Simulation summary

Task: estimate the rev-vdW-DF2 result for SiHOC(CH₃)(CHC(CH₃)(O)) adsorbed on the Mo (110) facet.
Answer: q_Bader(ads) -1.67 e, work-function difference between the surface with and without the adsorbate, one adsorbate per 1.12 nm² -0.66 eV and maximum harmonic vibrational wavenumber of the adsorbate 3037 cm⁻¹

Q: What does rev-vdW-DF2 give for cyclic CCCCHCHCH adsorbed on the Ru(101̄5) surface?
A: The q_Bader(ads) is -0.97 e, the work-function difference between the surface with and without the adsorbate, one adsorbate per 1.35 nm² is -0.32 eV and the maximum harmonic vibrational wavenumber of the adsorbate is 3087 cm⁻¹.